Computed values

amorphous Ga-Zn-O with Ga:Zn = 5:1, Zn atom (bonded to 4 O; 3.23 Å from the defect) at interstitial H (charge -1; as H on metal; nearest metals Zn at 1.7 Å, Ga at 1.7 Å, Zn at 3.1 Å, Ga at 3.2 Å and Zn at 3.2 Å) by HSE06 on r²SCAN geometries (remark: such values missed their lab check; a learned potential made the glass; usually not the lowest form at this charge; includes a lasting rearrangement of the glass) => ⁶⁷Zn NMR quadrupolar coupling parameter C_Q -13.3 MHz
orthorhombic Cu3Ge, axes labelled so that a is shorter than b by TASK (remark: not checked against measurements) => Sharvin conductance per unit area through the (001) plane 0.718 ×10¹⁵ S/m², Sharvin conductance per unit area through the (100) plane 0.808 ×10¹⁵ S/m², Sharvin conductance per unit area through the (010) plane 0.811 ×10¹⁵ S/m², Sharvin conductance per unit area through the (110) plane 0.838 ×10¹⁵ S/m², Sharvin conductance per unit area through the (101) plane 0.805 ×10¹⁵ S/m², Sharvin conductance per unit area through the (011) plane 0.754 ×10¹⁵ S/m²
YCo2B2 (I4/mmm), averaged over orientations, single crystal with fully diffuse surfaces by r²SCAN + a Boltzmann size-effect model (remark: not checked against measurements; its bulk resistivity comes from a calculation that missed its lab check) => thin-film resistivity at 295 K and 5 nm thickness 27.8 μΩ-cm, thin-film resistivity at 295 K and 10 nm thickness 20.4 μΩ-cm, thin-film resistivity at 295 K and 20 nm thickness 16.5 μΩ-cm, thin-film resistivity at 295 K and 50 nm thickness 14.2 μΩ-cm
amorphous TiSi2O6 with one added Cu atom, charge: +1, configurational average over supercells by HSE06 on r²SCAN geometries (remark: not checked against measurements; a learned potential made the glass) => overall barrier to travel 10 Å from the most stable position 0.85 eV
Al(hfac)(CH3)2 adsorbed on Cu(111), hfac: hexafluoroacetylacetonate by detailed balance with unit sticking on optB88-vdW//rev-vdW-DF2 (remark: the same calculation in rev-vdW-DF2 missed its lab check on binding energies) => lg(k_des/s⁻¹) at T = 200 °C 9.4, lg(k_des/s⁻¹) at T = 300 °C 10.7, lg(k_des/s⁻¹) at T = 400 °C 11.7
monoclinic HfO2 (P2_1/c, monoclinic), migration of the Cr interstitial, path: the lowest for long-range travel along one line, charge +3 by HSE06 (remark: a rival form or path lies close; the supercell may bias an open shell's anisotropy; not checked against measurements) => lowest principal value of the migration dipole tensor, P_saddle − ⟨P_ground⟩ with the ground state averaged over its orientations (positive when it dilates the lattice) 1.8 eV, second-largest eigenvalue of the migration dipole tensor P_sad − ⟨P_gs⟩, ground state averaged over its orientations, positive sign for dilation 13.8 eV, maximum eigenvalue of the elastic dipole difference P_saddle − ⟨P_gs⟩, with ⟨ ⟩ the average over orientations (positive = expansive) 22.6 eV
intermetallic Al2La (Fd-3m, cubic), substitutional Cl on the La site by PBEsol + defect scattering theory (remark: not checked against measurements) => residual resistivity increase per at.% of defects, dilute limit 48.3 μΩ cm per at.%
NH3 adsorption on clean P4_2/mnm TiO2(110), undissociated, 0.87 molecules/nm² by ωB97M-V//r²SCAN+rVV10 (remark: depends on the slab's thickness) => energy of adsorption, negative when adsorption is favorable -1.43 eV
transition state for the gas-phase abstraction reaction SiHCl3 + H → SiCl3 + H2, doublet-state reaction by ωB97X-D3(BJ) => breaking silicon–hydrogen bond distance 1.57 Å, MBO(Si–H) for the breaking bond 0.75, d(H–H) of the forming bond 1.19 Å, forming H···H Mayer bond order 0.18
gaseous Si(vinyl)F3, name: trifluoro(vinyl)silane by ωB97M-V//ωB97X-D3(BJ) => cation relaxation energy (E_relaxed − E_neutral geometry) -0.67 eV
8-formula-unit BaTiO3 perovskite supercell with 2 Sn substituted for Ti, one quasi-random cell, stress-free, space group Cm, pseudocubic axes a ≤ b ≤ c, single domain at 0 K and fixed strain by PBEsol (remark: the same calculation in r2SCAN+rVV10 missed its lab check; the cell is polar, so this may be a frozen ferroelectric's response) => average static permittivity ⟨ε_s⟩ 38.4, static dielectric constant ε_0 in the a direction 43.5, static permittivity in the b direction 43.5, ε_c(0) 28.2
bare TiSi2 (C54) (001), reaction HfCp2Cl2 → Hf(C5H5)Cl2* + C5H5* (with further changes of bonds; HfCp2Cl2 = dichlorobis(cyclopentadienyl)hafnium), 10 Pa gas pressure, 1.57 nm² cell by transition-state theory on r²SCAN+rVV10 (remark: this method missed its lab check on sticking probabilities; a higher saddle may lie on the way; other bonds change too; the saddle may be that of another motion; the slab has a lower form) => log10 k_r (reverse reaction, k_r in s⁻¹) at 250 °C 6.9, log10 of the reaction probability per impingement at T = 250 °C 0.0
the gas-phase dissociation Sn(OH)4 → Sn(OH)3 + OH by r²SCAN-D4//ωB97X-D3(BJ) (remark: not checked against measurements) => bond strength (BDE, 0 K) 3.56 eV
the gas-phase dissociative electron attachment e⁻ + TiCl(OMe)2 → TiCl(OMe)⁻ + OCH3 by B2GP-PLYP-D3(BJ)//ωB97X-D3(BJ) (remark: not checked against measurements; spin-contaminated) => thermodynamic threshold (T = 0 K) 3.90 eV
fluorinated (110) surface of rutile SnO2 bearing 9.3 F atoms per nm², reaction SnCl4* → Sn vacancy + SnCl4(g) at a top Sn atom (originally bonded to 5 O and 1 F), A = 1.29 nm² per surface cell by rev-vdW-DF2//r²SCAN+rVV10 (remark: not checked against measurements; a state may be metastable; sensitive to the slab's thickness; the last uptake includes an O atom's return to its site) => desorption energy of the volatile etch product 1.11 eV
a Si vacancy near the interface of HfO2/SiO2 on Si0.75Ge0.25(001) strained to Si, 7.3 Å into the Si0.75Ge0.25 from interface 1, the upper (001) face of Si0.75Ge0.25 against SiO2, at a site bonded to 2 Ge + 2 Si by HSE06 (remark: one site in one model; this method missed its lab check) => 29Si isotropic hyperfine interaction at the main spin-bearing atom, charge state +1 -292.6 MHz